{"compound": "zinc blende cadmium telluride", "space_group": "F-43m", "system": "rhenium-for-cadmium substitution, site fraction 1/16", "method": "BLYP+U", "remark": "doubtful", "net spin magnetic moment per cell [Bohr magnetons]": 0.749, "largest local magnetic moment (spin contribution) [Bohr magnetons]": 0.405}
{"compound": "Fe3Ge", "space_group": "Pm-3m", "system": "Zr substituting for Fe, 4.17% Zr", "method": "PBEsol", "average DOS within approximately ±0.4 eV of the Fermi level [states/eV per atom]": 0.969, "spin polarisation of the electronic states near the Fermi level [%]": -41.52, "net spin magnetic moment per cell [Bohr magnetons]": 46.86, "largest local magnetic moment (spin contribution) [Bohr magnetons]": 2.301}